DFT results

Formula, Symmetry, Case, Theory, Remark, Net spin moment of the cell [μB], Largest spin moment on one atom [μB], "Largest orbital moment on one atom, in size [μB]"
GeCu2O4, "Fddd, orthorhombic", "W_Ge center, substituted fraction x = 1/4", PBEsol+SOC, "doubtful: the moment doesn't fit the electron count, so bands are partly filled on this k-mesh", 1.399, 0.449, 0.033